First-principles data

bare Cu(111) slab, reaction C6H13S* → C6H13* + S* at a full inhibitor layer of hexanethiol (bound by HexSH → C6H13S* + ½ H2; 6.1 per nm²), 1.48 nm² surface unit cell
functional: r²SCAN+rVV10
Bader charge of the reacting Cu atom at the transition state: 0.32 e
Bader charge of the reacting C atom at the transition state: -0.16 e
Bader charge of the reacting S atom at the transition state: -0.60 e